Computed values

Crystal & Symmetry & Functional & Result \\
\hline
Ti2O3F & Pnnm & r²SCAN+U & elastic constant (C44) 109 GPa; elastic constant (C55) 98.3 GPa; elastic constant (C66) 216 GPa \\
Ca$_3$Sr$_4$Ba & P4/nmm & r2SCAN & formation energy 0.01 eV per atom \\
Cu$_6$Mg$_6$Sr & Immm & r2SCAN & absorption of a small sphere in water (400 to 700 nm) 26 μm²/μm³; absorption of a small sphere in water (700 to 1350 nm) 1.6 μm²/μm³ \\
PtFe$_2$ & Fd$\bar{3}$m & r²SCAN + SOC & orbital moments (spins along a, Fe) 0.047 μB; orbital moments (spins along a, Pt) 0.059 μB \\